Calculated properties

r2SCAN on HSE06 geometries gives the complex formed by an In dopant on a Ga site and a vacancy on the Ga sublattice in β-Ga2O3 in C2/m (charge -1, spin 1, on the Ga site with 4 O at a mean 1.84 Å and the Ga site with 6 O at a mean 2.00 Å, about Cs symmetry, nucleus: Ga with 6 O at 1.97 to 2.00 Å, part of the defect, 3.78 Å from the atom with the most spin) (remark: the isotropic part lacks core polarization; in a test radical the isotropic part was over 25% off the all-electron value) an isotropic hyperfine parameter a(⁶⁹Ga) of -4.44 MHz and a ⁶⁹Ga anisotropic hyperfine parameter b (A∥ = a + 2b) of 0.37 MHz.
PBEsol on HSE06 geometries gives Al on Ga's site next to Be on Ga's site in wurtzite GaN in P63mc (charge 0, spin 1/2, about Cs symmetry, nucleus: Ga with 4 N at 1.94 to 1.95 Å, 4.39 Å from the atom with the most spin, mean of 2 alike) (remark: the isotropic part lacks core polarization) an isotropic hyperfine parameter a(⁶⁹Ga) of -9.03 MHz and a ⁶⁹Ga anisotropic hyperfine parameter b (A∥ = a + 2b) of 0.88 MHz.
PBEsol on HSE06 geometries predicts that a Sn dopant on an As site in ZB GaAs (charge 0, spin 1/2, about C1 symmetry, nucleus: Ga with 3 As at 2.43 to 2.45 Å and 1 Sn at 2.65 Å, 2.65 Å from the atom with the most spin) (remark: probably depends on the cell's size; sensitive to the k-mesh; the isotropic part lacks core polarization) has an isotropic hyperfine parameter a(⁶⁹Ga) of 62.0 MHz and a ⁶⁹Ga anisotropic hyperfine parameter b (A∥ = a + 2b) of 26.6 MHz.
r2SCAN on HSE06 geometries predicts that a P-on-Ga antisite defect in zinc-blende GaP in F-43m (charge -1, spin 1/2, about C3v symmetry, nucleus: Ga with 4 P at 2.35 to 2.37 Å, 3.99 Å from the atom with the most spin, mean of 6 alike) (remark: the isotropic part lacks core polarization; in a test radical the isotropic part was over 25% off the all-electron value) has an isotropic hyperfine parameter a(⁶⁹Ga) of -15.8 MHz and a ⁶⁹Ga anisotropic hyperfine parameter b (A∥ = a + 2b) of 1.24 MHz.